| formula | case | functional | remark | length of the new Si-O bond in the product [Å] |
|---|---|---|---|---|
| amorphous SiO2 with 4.1 OH per nm² | reaction OH* + Hthd → thd* + H2O (Hthd = 2,2,6,6-tetramethyl-3,5-heptanedione (enol)), 1.45 nm² cell | r²SCAN+rVV10 | one patch of a glass that a learned potential made; the slab has a lower form | 1.62 |